DFT results

r²SCAN predicts that BaAgAuSiSe₄ (C2) has a hole eff. mass (directional harmonic avg.) of 0.377 m₀ and a ΔH_mix relative to BaAu₂SiSe₄ (I222) and BaAg₂SiSe₄ (I222) of 1.858 meV atom⁻¹.